Simulation summary

* TiO$_2$ (101) [I4$_1$/amd]/cubic BN (110) junction: r2SCAN+rVV10 with HSE06 band edges valence offset (film less substrate) -1.82 eV, conduction offset (film less substrate) -4.01 eV